Simulation summary

Within r2SCAN, an O atom (bonded to 3 In and 1 Zn; 3.36 Å from the defect) at interstitial H (charge +1; as a hydroxyl; nearest metals Ga at 2.4 Å, Ga at 2.6 Å, In at 2.7 Å, In at 2.8 Å and In at 2.8 Å) in am-InGaZnO4 (remark: not checked against measurements; a learned potential made the glass; without the cell's charged background, about 0.2 eV higher per unit of positive charge; with the core hole its sign may differ) is found to have an initial-state contribution to the O 1s binding energy shift from the average over O atoms in the defect-free film of 0.55 eV and an O 1s binding energy shift without final-state effects, relative to the same atom in the absence of the defect of 0.36 eV.
Within scalar-relativistic r2SCAN, the Ar–Tl pair (neutral atoms, isolated) (most stable electronic state found, E = 0 for the dissociated atoms) (remark: not checked against measurements) is found to have a pair interaction energy at an interatomic distance of 0.3 Å of 8448.3 eV, a pair interaction energy at an interatomic distance of 0.35 Å of 5701.0 eV, a pair interaction energy at an interatomic distance of 0.4 Å of 3959.0 eV, a pair interaction energy at an interatomic distance of 0.45 Å of 2815.0 eV, a pair interaction energy at an interatomic distance of 0.5 Å of 2053.7 eV and a pair interaction energy at an interatomic distance of 0.6 Å of 1170.8 eV.
The band of the Hf-Cl stretch of Cl bonded to Hf (mixed with the skeletal bend at Hf bonded to three Cl and three O; skeletal bend at Hf bonded to Cl and six O; one mode per cell) at the reacting site before the step O-H* + O-HfCl3* → (O)2HfCl2* + HCl (earlier: HfCl4 binds at O-H and loses Cl as HCl) on hydroxylated monoclinic HfO2(-111), with 2.3 terminal OH and 2.3 bridging OH per nm² (1.3 nm² cell) was studied in PBEsol (remark: not checked against measurements; less sure, as it couples to atoms that were held), where its infrared intensity per cell for polarization perpendicular to the surface equals 8.0 km/mol.
Within harmonic transition-state theory on RPBE//rev-vdW-DF2, the reaction CH2C* + O* → CHC* + OH* on the Ru(10-15) surface is found to have a log10 of the forward rate coefficient in s⁻¹ per surface site at 200 °C, for unit coverages of the reactants of -1.3, a log10 of the forward rate coefficient in s⁻¹ per surface site at 300 °C, for unit coverages of the reactants of 1.3, a log10 of the forward rate coefficient in s⁻¹ per surface site at 400 °C, for unit coverages of the reactants of 3.1 and a log10 of the backward rate constant in site⁻¹ s⁻¹ at 300 °C and unit coverages of -0.3.
Within HSE06, Cu2HfIn in Fm-3m (r2SCAN structure) is found to have a ballistic conductance per unit area across the (001) plane of 0.553 ×10¹⁵ S/m², a ballistic conductance per unit area across the (110) plane of 0.588 ×10¹⁵ S/m² and a ballistic conductance per unit area across the (111) plane of 0.626 ×10¹⁵ S/m².
Within HSE06 on r2SCAN geometries, an O atom (bonded to 2 In, 1 Ga and 1 Zn; 3.34 Å from the defect) at an O vacancy (charge +2; the missing O was bonded to 1 In, 1 Ga and 1 Zn; nearest metals Ga at 2.3 Å, Zn at 2.4 Å, In at 2.5 Å, Ga at 2.7 Å and Zn at 3.2 Å) in amorphous oxide with a metal composition of In:Ga:Zn = 1:3:6 (remark: such values missed their lab check; a learned potential made the glass) is found to have a ¹⁷O quadrupolar coupling constant C_Q of 5.00 MHz.
Within rev-vdW-DF2, CH3C-covered Si-terminated C54-TiSi2(111) (simulation cell of 1.36 nm² in the surface plane) (remark: the surface itself rearranges) is found to have a Φ(θ = 7.3 nm⁻²) of 3.85 eV, an average net Bader charge on each adsorbate at 7.3 nm^-2 of -1.73 e, a Φ(θ = 9.5 nm⁻²) of 3.69 eV, an average net Bader charge on each adsorbate at 9.5 nm^-2 of -1.70 e, a Φ(θ = 11.0 nm⁻²) of 3.59 eV and an average net Bader charge on each adsorbate at 11.0 nm^-2 of -1.63 e.
Tricarbonyl(trimethylenemethane)ruthenium adsorbed on a full inhibitor layer of ethanol (bound by EtOH → C2H5O* + ½ H2; 6.7 per nm²) on clean W(110) (lateral cell area: 1.48 nm²) was studied in r2SCAN+rVV10 (remark: not checked against measurements), where its energy of molecular adsorption, with negative values meaning bound equals -0.41 eV.
the reaction cyclo[CCHCHCHCH]* → cyclo[CCCHCHCH]* + H* on Ni/Si-terminated NiSi(111) was studied in r2SCAN+rVV10//rev-vdW-DF2 (remark: the same calculation in rev-vdW-DF2 missed its lab check), where its activation energy from the adsorbed reactant equals 0.93 eV.
Bromine incorporated on the oxygen sublattice (Br_O) in α-aluminium oxide in R-3c (M_tot = 2 μ_B at q = +3, M_tot = 1 μ_B at q = +2) was studied in DD-r2SCAN (remark: one charge is never the lowest (negative U); the spin is unsure), where its trap level E_t − E_v (2+/3+) equals 1.70 eV and its trap depth E_c − E_t (2+/3+) equals 8.45 eV.
Within r2SCAN-D4//ωB97X-D3(BJ), the gas-phase dissociative ionization e⁻ + AlH2(NH2) → AlH(NH2)⁺ + H + 2 e⁻ (remark: not checked against measurements) is found to have a thermodynamic energy threshold E_thr at 0 K of 10.49 eV.
O_i defect in amorphous In-Zn oxide, cation ratio In:Zn = 1:5 (at a site where it rests at charge 0 as a peroxide ion, with O bonded to Zn at 1.99 Å, In at 2.21 Å, and O bonded to Zn at 2.03 Å, In at 2.20 Å, In at 2.47 Å) was studied in HSE06 (relaxed in HSE06) (remark: a learned potential made the glass; not checked against measurements, and a related check on crystals missed; one site in one model; includes a lasting rearrangement of the glass), where its effective two-electron correlation energy (U_eff) equals -0.78 eV.